First-principles data

Task: estimate the r²SCAN+rVV10 on r²SCAN geometries result for one impact of a neutral 25 eV Ar atom on Cl-terminated Si(100)-(2×1) (one Cl per dimer atom) (incident along the normal, on a line that passes 1.91 Å from Si 1.2 Å below the top and 0.14 Å from Si 2.5 Å below the top, slab at 0 K, at the moment of the greatest force on the projectile) (remark: not checked against measurements; one trajectory, not a mean).
Answer: potential energy (relative to the slab at rest and the projectile far away) 13.75 eV

Task: estimate the PBEsol on r²SCAN geometries result for one impact of a neutral 50 eV Ar atom on pristine tungsten (110) surface (incident along the normal, on a line that passes 0.87 Å from W at the top and 0.84 Å from W 2.1 Å below the top, slab at 0 K, at the moment of the greatest force on the projectile) (remark: not checked against measurements; one trajectory, not a mean).
Answer: potential energy (relative to the slab at rest and the projectile far away) 28.14 eV

Q: What does RPBE on r²SCAN geometries give for one impact of a neutral 6.8 eV Xe atom on pristine platinum (111) surface (incidence angle 30° from the surface normal, impact parameters 1.38 and 1.12 Å to two top-layer Pt atoms, slab at 0 K, at peak force on the projectile) (remark: not checked against measurements; one trajectory, not a mean)?
A: The potential energy (relative to the slab at rest and the projectile far away) is 4.05 eV.